Crystal; Space group; Case; Method; Remark; E_surf [J m-2]
YbVO4 (ytterbium orthovanadate); I41/amd, no. 141; (100) surface, d_slab = 7.0 Å; r²SCAN; doubtful: the reference from which the result counts may be unsound; 0.5
TiB; Cmcm; (100) surface, 8.1 Å film; GGA-PBEsol; -; 3.5
Ga3AlAs3Sb; R3m; (11-20) surface, 10.2 Å film; mBEEF; doubtful: it includes the strain energy of another functional's geometry; 0.6
LaZn4 (110); Cmcm, no. 63; d_slab = 15.9 Å; r²SCAN; -; 1.0